DFT results

PBEsol predicts that InSc2BN4 in Cm (-0.75% biaxial strain in the (010) plane) (remark: without LO-TO splitting) has a top zone-centre optical mode of 1043 cm^-1. r2SCAN predicts that RbCu4Te3 in P4/mmm (+4.5% biaxial strain in the (001) plane, other dimensions held) has a calculated Eg of 0.00 eV. MS2 predicts that LaYSc2O6 in #164 has a calculated min. direct gap of 3.659 eV. PW91 predicts that rock-salt YSe (at 3 GPa) has an average DOS within approximately ±0.2 eV of the Fermi level of 0.499 states/eV per atom and a mean Fermi speed of 8.441 10⁵ m/s. LDA gives SnGe3 in #156 ([0001] axis strained uniaxially by +1.2%) an E_strained − E_unstrained of 1.401 meV/atom and a σ_uniaxial (tensile > 0) of 1.478 GPa. revPBE gives Pb2MgS2Se in #156 a cell volume per atom of 25.4 Å³/atom. r2SCAN gives WN in #194 an average DOS within approximately ±0.2 eV of the Fermi level of 0.390 states/eV per atom and a mean Fermi speed of 8.271 10⁵ m/s. GFN1-xTB (tight binding) predicts that Ga3AlP3As in #160 ((0001) plane strained biaxially by +1%) has an E_strained − E_unstrained of 1.962 meV/atom and an average in-plane stress (tensile positive) of 1.393 GPa.